Calculated properties

## hexagonal Ti₂AlN [#194], O interstitial defect, under 1 bar each of H2O and H2, if no compound forms
r2SCAN results
remark: not checked against measurements; beyond the dilute limit, so only a formal value
log10 of the oxygen solubility (atoms per host atom) at 100 °C: 17.3
log10 of the oxygen solubility (atoms per host atom) at 400 °C: 8.4
log10 of the oxygen solubility (atoms per host atom) at 800 °C: 4.4